First-principles data

formula & case & functional & remark & mean phonon-defect scattering rate at 2 THz (force-constant perturbation only) [ns⁻¹] & mean phonon-defect scattering rate at 3 THz (force-constant perturbation only) [ns⁻¹] & mean phonon-defect scattering rate at 4 THz (force-constant perturbation only) [ns⁻¹] & mean phonon-defect scattering rate at 6 THz (force-constant perturbation only) [ns⁻¹] & mean phonon-defect scattering rate at 8 THz (force-constant perturbation only) [ns⁻¹] & mean phonon-defect scattering rate at 12 THz (force-constant perturbation only) [ns⁻¹] \\
\hline
β-SiC & copper atom occupying a carbon lattice site (Cu$_{C}$), charge +3, Cu relaxed off the site, like an interstitial beside a vacancy, no free-carrier scattering, 1e20 defects/cm³ & HSE06 (partly with r2SCAN force constants) + T-matrix and Boltzmann transport & the same calculation in r2SCAN missed its lab check on dopants that give free carriers; the defect's scattering is probably a little low; from a small supercell, whose images affect the defect strongly & 0.49 & 3.6 & 23 & 230 & 150 & 130 \\